* tetragonal inverse spinel Mg2SnO4: HSE calculated band gap 4.75 eV
* Mg2Cu3Zn [R-3m]: r²SCAN calculated band gap 0.00 eV
* La2O2Se [P-3m1]: r²SCAN+D4 calculated band gap 2.77 eV
* Ba2CaO3 [P-3m1]: HSE calculated band gap 3.65 eV
* BiTa7O19 [P-6c2]: HSE calculated band gap 4.45 eV
* Al4CO4 [Cmc21]: HSE calculated band gap 5.18 eV
* RbNa2Ag3P2 [R-3m]: HSE calculated band gap 1.12 eV
* LaPt4Ga6 [P-6m2]: r²SCAN calculated band gap 0.00 eV
* Sr3Mg8Cr(PO4)8 [P-1]: PBE0 calculated band gap 4.52 eV
* 2H-AuAlO2: HSE calculated band gap 1.79 eV
* InAl4Sb5 [Imm2]: r²SCAN calculated band gap 1.33 eV
* NdTaO4 [P2/c]: HSE (remark: 4f levels left out) calculated band gap 5.62 eV
* K2ZnBr4 [P21/m]: HSE calculated band gap 4.96 eV
* PbSb2O6-type CaSb2O6 [P-31m]: HSE calculated band gap 4.78 eV [measured: band gap 3.6 eV (layered structure)]
* MgBe2Te3 [Cc]: DD-r²SCANH with spin-orbit coupling calculated band gap 2.91 eV
* In2O(PO4) [P-1]: r²SCAN calculated band gap 2.72 eV